{"formula": "SiH3SiH2SiH2 adsorbed on Si-terminated CoSi2(111) precovered with 1.3 iPr-amd per nm²", "case": "1.49 nm² cell, iPr-amd: N,N'-diisopropylacetamidinate", "xc": "RPBE//rev-vdW-DF2", "remark": "the same calculation in rev-vdW-DF2 missed its lab check on clean surfaces; a pose with a barely broken bond is lower; an adsorbed state may be short-lived; the clean surface was searched harder than the layer; the clean surface's cell may differ in width", "shift in adsorption energy vs. the clean surface (positive if weaker) [eV]": 1.20}
{"formula": "amorphous In-Ga oxide (In:Ga = 1:2)", "case": "Ga atom (bonded to 4 O; 3.49 Å from the defect) at interstitial H (charge -1; as a hydroxyl; nearest metals Ga at 2.5 Å, Ga at 2.6 Å, In at 2.9 Å, In at 3.1 Å and Ga at 3.3 Å)", "xc": "r²SCAN", "remark": "not checked against measurements; a learned potential made the glass; it may ionize in a larger cell; metals trap two of the electrons, and in HSE06 such forms are almost never as stable as charge +1; without the cell's charged background, about 0.2 eV higher per unit of positive charge; with the core hole its sign may differ", "ΔEB(Ga 1s, initial state) with respect to the pristine-film Ga average [eV]": 0.03, "initial-state gallium 1s core-electron binding energy minus that of the same atom without the defect [eV]": 0.04}
{"formula": "GaN(10-10), with one F on each top Ga and one H on each top N", "case": "Hf atom (in C8H25HfN4; bonded to 4 N, and to 2 F of the surface) of reacted Hf(NMe2)4 (turned into C8H25HfN4 (with H from the slab, on F)), surface coverage 1.01 nm⁻²", "xc": "r2SCAN ΔSCF on r2SCAN+rVV10 geometries", "remark": "not checked against measurements; other products may be lower; less sure for a transition metal in a compound", "XPS chemical shift of Hf 4f7/2 with respect to Hf bonded to 4 N in TDMAHf vapor [eV]": 1.64, "initial-state component of the Hf 4f7/2 CLS relative to Hf bonded to 4 N in gaseous TDMAH [eV]": 2.44, "ΔBE_FS of Hf 4f7/2 relative to Hf bonded to 4 N in gaseous Hf(NMe2)4 [eV]": -0.80}
{"formula": "Mg located at the coincidence interface formed by Ru(0001) and the Al-terminated α-Al2O3(0001) surface", "case": "minimum-energy site, areal solute density 1/0.76 nm⁻², commensurate 3:1 surface cells, θ = 30°, ε(Al2O3) = -1.6%, -1.6%", "xc": "r²SCAN", "remark": "an idealized interface, with no sites tried inside the Al2O3", "nearest O neighbour distance from the Mg solute [angstrom]": 2.06, "nearest Al neighbour distance from the Mg solute [angstrom]": 2.59, "nearest Ru neighbour distance from the Mg solute [angstrom]": 2.65, "V_Vor(Mg solute) [Å^3]": 14.0}
{"formula": "the reaction H2O* → OH* + H* on Ru(0001) precovered with 11.8 F per nm²", "case": "1.02 nm² cell", "xc": "RPBE//rev-vdW-DF2", "remark": "the barrier may be too high, as the path starts above the reactants' lowest state", "forward barrier Ea,fwd, referenced to the adsorbed reactant [eV]": 2.38, "reverse reaction barrier with respect to separately adsorbed products [eV]": 0.62, "transition-state energy relative to the gas-phase reactant [eV]": 1.56, "transition-state energy relative to that on the clean surface, both referenced to the gas phase [eV]": 0.84}
{"formula": "β-ZrF4(100)", "case": "ligand transfer F* + AlCl(CH3)2 → CH3* + AlFCl(CH3), which hands CH3 to a top Zr atom (originally bonded to 6 F; already with 1 CH3 in place of as many F), 1.54 nm² cell", "xc": "r2SCAN+rVV10", "remark": "this method missed its lab check on barriers; a barrierless path may exist; a higher saddle may lie on the way; a lower path may exist; the barrier may be largely the molecule's release from another site", "energy barrier from the adsorbed state [eV]": 1.07, "transition-state energy relative to the separated reactants [eV]": -0.70, "reverse activation barrier relative to the adsorbed products [eV]": 0.19}
{"formula": "a-SiO2 functionalized with OH at 4.1 groups/nm²", "case": "C atom (in a molecule with no bond to the surface; bonded to H, 2 C and Co; one of 5 alike) of intact adsorbed CoCp(CO)2, surface coverage 0.69 nm⁻²", "xc": "HSE06 ΔSCF on r2SCAN+rVV10 geometries", "remark": "not checked against measurements; one small patch, and a learned potential made the glass; the surface is metastable, as it has a lower form", "core-level C 1s binding-energy shift (relative to C bonded to H, 2 C and Co in gaseous CoCp(CO)2) [eV]": -0.60}
{"formula": "slab model of the tetragonal HfO2 (112) surface (P42/nmc, free-standing, 8 cation layers)", "case": "HCl adsorbed on both surfaces at 1 per 36 Å² each, indexed to lattice parameters 3.6, 3.6 and 5.2 Å", "xc": "LDA on r2SCAN+rVV10 geometries", "remark": "not checked against measurements; the bare film is only metastable; it may have no barrier to the lower form; only metastable", "ΔE per adsorbed HCl with respect to the clean film (negative when adsorption is favored) [eV]": -2.767}
{"formula": "zinc-blende GaP", "sg": "F-43m", "case": "interstitial H next to interstitial H, charge 0, D2d symmetry, local vibrational mode: the 2nd highest of 3, mainly a rattling of the whole H2 molecule, 2-fold degenerate", "xc": "r²SCAN", "mode kinetic energy fraction on the second of the defect's two H atoms": 0.49, "KE(H)/KE(mode) for one of the defect's two H atoms": 0.49}
{"formula": "Ga-Zn-O in the amorphous phase (Ga:Zn at. ratio 1:2)", "case": "O atom (neighbours Ga at 1.82 Å (which has 4 O), Ga at 1.89 Å (4 O), Ga at 1.91 Å (4 O); 2.5 Å from the defect) at an O vacancy (charge +2; the missing O was bonded to 2 Ga and 2 Zn; nearest metals Zn at 2.1 Å, Ga at 2.2 Å, Ga at 2.5 Å, Zn at 2.6 Å and Zn at 3.1 Å)", "xc": "HSE06 ΔSCF on r2SCAN geometries", "remark": "not checked against measurements; a learned potential made the glass; includes a lasting rearrangement of the glass; without the cell's charged background, about 0.2 eV higher per unit of positive charge", "O 1s core-level binding energy shift relative to the O average in the defect-free film [eV]": 1.08}
{"formula": "HfH(NH2)(ads) on HfN(100) with Hf/N termination", "xc": "r2SCAN+rVV10//rev-vdW-DF2", "remark": "the same calculation in rev-vdW-DF2 missed its lab check", "reaction energy for formation from Hf(s) and NH3(g) [eV]": -1.48}
{"formula": "AlN", "case": "pair made of an O-for-N substitution and a Be-for-Al substitution, charge 0, atom: O with 3 Al at 1.84 to 1.86 Å, part of the defect", "xc": "r2SCAN ΔSCF", "remark": "such values missed their lab check", "O 1s XPS chemical shift vs. O on the N site (q = +1) [eV]": -1.47, "initial-state contribution to the O 1s core-level shift relative to substitutional O on the N site in charge state +1 [eV]": -1.60, "core-hole screening contribution to the O 1s binding-energy shift with respect to substitutional O_N with charge +1 [eV]": 0.13}